Simulation summary

CoFe7 [Fm-3m] by MACE-MPA-0 (machine-learned potential) -> formation energy per atom 0.1 eV atom⁻¹
ZrCo2Si2 [I4/mmm] by TM -> D(E) averaged from about 0.4 eV below to about 0.4 eV above E_F 0.537 states/eV per atom
PdYGe2 [P21/m], Hf dopant on an Y site (Hf_Y), 1 of 8 replaced by SevenNet-0 (machine-learned potential) -> substitutional energy 1.4 eV
IrMgP (010) [P21/c], 7.7 Å thick film by v2-sregTM -> vacuum work function 4.3 eV
RbFr5H2Cl4 [P3m1], dopants far apart by LAK -> calculated widest gap in the density of states around E_F 2.793 eV, calculated energy separation between the highest filled and lowest empty states 2.793 eV
Sn2HfGeO8 [Cm], neutral missing O atom (v_O) (site 7 of 8), supercell size: 36 atoms by DFT-HSE06 -> calculated widest gap in the density of states around E_F 2.452 eV, calculated energy separation between the highest filled and lowest empty states 2.452 eV
Rh2SrO6 [P-31m], Pt dopant on a Rh site (Pt_Rh), 1 of 6 replaced by DFT-r2SCAN -> D(E) averaged from about 0.4 eV below to about 0.4 eV above E_F 0.396 states/eV per atom, electron spin polarization in an energy window around E_F -52.85 %, total magnetization of the cell 10.99 Bohr magnetons, largest atomic spin magnetic moment 0.945 Bohr magnetons
VNi4Al [C2/m] by DFT-r2SCAN -> bulk modulus B 210 GPa
Sn3TaS4Se4 [P2/m], neutral missing Se atom (v_Se) (next to 1 Sn and 2 Ta), relative to the pure elements, supercell of 24 atoms by DFT-r2SCAN (remark: doubtful: it includes the strain energy of another functional's geometry) -> defect formation energy 1.6 eV
BeZnSn2As4 [I-42m], (100) surface, 14.4 Å film by HSEsol -> ionization potential (IP) 4.6 eV
AlGa2YN4 [Pmm2], neutral Al-on-Y antisite defect (Al_Y), supercell size: 32 atoms by M06 -> calculated widest gap in the density of states around E_F 3.688 eV, calculated energy separation between the highest filled and lowest empty states 3.688 eV
Y2SiSe [R-3m], (11-20) surface, 6.1 Å film by r2SCAN+rVV10 -> calculated E_gap 0.0 eV
PdPtTe2Se2 [Pc] by DFT-PBEsol -> bulk modulus B 104 GPa
Al8CuRh2 [C2/m], Si dopant on an Al site (Si_Al) (13-fold site), 1 of 24 replaced by DFT-PBEsol -> D(E) averaged from about 0.4 eV below to about 0.4 eV above E_F 0.274 states/eV per atom
Al2YbSi2 [P-3m1], neutral H interstitial (H_i), relative to the pure elements, supercell of 30 atoms by mBEEF (remark: doubtful: it includes the strain energy of another functional's geometry) -> defect formation energy 0.6 eV
Al4Cu2Co (010) [Cm], 4.1 Å thick film by HISS -> D(E) averaged from about 0.2 eV below to about 0.2 eV above E_F 0.254 states/eV per atom, largest atomic spin magnetic moment 1.744 Bohr magnetons